Li₃MnPS (I2₁2₁2₁) | a study of an altermagnet's splitting in HSE06 (with r²SCAN's k-mesh correction) (remark: from a coarse k-mesh) | mean altermagnetic splitting in HSE06 0.155 eV
AgNiF₄ (P2₁/c) | a test of r²SCAN+rVV10's magnetic order (no splitting calculated) | mean altermagnetic splitting in HSE06 0.000 eV
Ba₂CeMoO₆ (I4/m) | a test of r²SCAN+U's magnetic order (no splitting calculated) | mean altermagnetic splitting in HSE06 0.000 eV
calcium manganese diphosphate (CaMnP₂O₇) (P-1) | a test of r²SCAN+U's magnetic order (no splitting calculated) | mean altermagnetic splitting in HSE06 0.000 eV
MnV₂O₅ (C2/c) | a study of an altermagnet's splitting in HSE06 (with r²SCAN+U's k-mesh correction) (remark: from a coarse k-mesh) | mean altermagnetic splitting in HSE06 0.057 eV
TlCoCl3 (P63/mmc) | a test of r²SCAN+U's magnetic order (no splitting calculated) | mean altermagnetic splitting in HSE06 0.000 eV
Mn3O4 (I41/amd) | a study of an altermagnet's splitting in HSE06 (with r²SCAN's k-mesh correction) | mean altermagnetic splitting in HSE06 0.037 eV
RbMn₂P₂H (C2/m) | a test of r²SCAN's magnetic order (no splitting calculated) | mean altermagnetic splitting in HSE06 0.000 eV
CoMnO₂(OH)₂ (Fdd2) | a study of an altermagnet's splitting in HSE06 (with r²SCAN+U's k-mesh correction) | mean altermagnetic splitting in HSE06 0.065 eV
Mo₃O₅ (C2/c) | a test of r²SCAN+U's magnetic order (no splitting calculated) | mean altermagnetic splitting in HSE06 0.000 eV
MnFeSiN₃ (P2₁) | a test of r²SCAN's magnetic order (no splitting calculated) | mean altermagnetic splitting in HSE06 0.000 eV
CsAgCrF₆ (Imma) | a test of r²SCAN+rVV10's magnetic order (no splitting calculated) | mean altermagnetic splitting in HSE06 0.000 eV